First-principles data

Q: What does r²SCAN+rVV10 give for the ligand transfer F* + TiCl4 → Cl* + TiFCl3, which hands Cl to a top Ga atom (originally bonded to 3 N and 3 F) on (0001) surface of GaN with an F : top-Ga ratio of 3 : 4 (1.40 nm² surface cell) (remark: other bonds change too; the polar slab has an unscreened field; the saddle may be that of another motion)?
A: The QTAIM charge of the reacting F atom in the transition state is -0.75 e, the QTAIM charge of the reacting Ti atom in the transition state is 2.14 e and the QTAIM charge of the reacting Cl atom in the transition state is -0.62 e.

Task: estimate the r²SCAN+rVV10 result for the etch step *TaF3 + *F → TaF4(g) (the Ta is an adatom, and takes F from the terrace) on Ta(110) with 7.3 F per nm² on its terrace (1.23 nm² cell).
Answer: QTAIM charge of the reacting F atom in the transition state -0.78 e